Computed values

We ran DFT-r2SCAN on oxygen atom at a regular site near the amorphous HfO2/amorphous In3GaZn2O8 interface (2.0 Å into the amorphous HfO2 from interface 1, total charge +1, reaction: O-H → H on another O, sought towards the channel's middle) (remark: one path at one site in one model; the end differs between HSE06 and r2SCAN; only H's modes are counted, with one too many at the saddle; not checked against measurements) and found that its ZPE correction to the forward barrier (H) is -0.005 eV, its zero-point energy of the transition state minus that of the reactant state, with deuterium is -0.003 eV, its ZPVE correction to the reverse reaction barrier with H is -0.011 eV, its zero-point shift of the backward barrier, ²H is -0.008 eV, its zero-point energy contribution to ΔE of reaction, with hydrogen is 0.006 eV and its zero-point energy contribution to ΔE of reaction, with deuterium is 0.004 eV.

We ran DFT-r2SCAN on Ag dopant at the fcc-Cu Σ19[1-10](331) STGB (1 solute atom per 1.11 nm²) (remark: not checked against measurements) and found that its solute segregation energy at the fracture surface, lowest-energy site of both surfaces, relative to a substitutional site in bulk Cu (negative means attraction to the surface) is -0.76 eV.

We ran optB88-vdW//rev-vdW-DF2 on CCCHO_ads on molybdenum (111) (remark: the same calculation in rev-vdW-DF2 missed its lab check) and found that its formation energy E_f with respect to gaseous CH4, H2O and H2 is 2.28 eV.

We ran r²SCAN+rVV10 on a freestanding (110)-oriented tetragonal ZrO2 (P42/nmc) thin film with a thickness of 6 cation layers (orientation given for a 3.6 × 3.6 × 5.2 Å bulk cell, each surface carrying 1 adsorbed HCl per 26 Å²) (remark: not checked against measurements; the film left that phase as it relaxed, and what it became depends on the search) and found that its ECoN in cation layer 1 from the surface (mean of both sides) is 5.9, its ECoN in cation layer 2 from the surface (mean of both sides) is 6.5 and its ECoN in cation layer 3 from the surface (mean of both sides) is 6.6.

We ran PBE0-D3(BJ)/SMD//B3LYP-D4 with 12 explicit outer waters on the aqueous equilibrium [TiOF(OH)3]²⁻ + HF ⇌ [TiOF2(OH)2]²⁻ + H2O (remark: not checked against measurements, and ωB97M-V/SMD's mean absolute error on binding constants is 1.8 log units) and found that its common logarithm of the reaction equilibrium constant at 25 °C is 7.6.

We ran HSE06-D3(BJ)//r²SCAN+rVV10 on the reaction O-H* + O-SiH(NMe2)2* → (O)2SiH(NMe2)* + HNMe2 (later ligand exchange; following O-H* + SiH(NMe2)3 → O-SiH(NMe2)2* + HNMe2; the grafted Si is bonded to one O of the surface) on a-InGaZnO4 surface, OH coverage 6.9 nm⁻² (1.16 nm² surface cell) (remark: not checked against measurements; one patch of a glass that a learned potential made) and found that its ΔE_r at the best site identified, products at infinite separation is 0.19 eV.

We ran DFT-r2SCAN on an O atom (bonded to 1 Ga and 2 Zn at 1.81 to 1.98 Å) in Ga-Zn-O in the amorphous phase (Ga:Zn at. ratio 1:2) (quenched, defect-free, sample ID 1) (remark: such values missed their lab check; a learned potential made the glass; the sign means little, as η is near 1) and found that its ¹⁷O quadrupole coupling C_Q (eQV_zz/h) is 4.17 MHz and its asymmetry parameter η of the electric field gradient tensor is 0.92.

We ran PBE0-D3(BJ) on the gas-phase reaction Ti(iBu)(NMe2)3 → Ti(NMe2)3 + iBu and found that its reaction enthalpy for bond cleavage at 298 K is 247.3 kJ mol⁻¹ and its entropy of reaction at 298 K and 1 bar is 201 J/(mol K).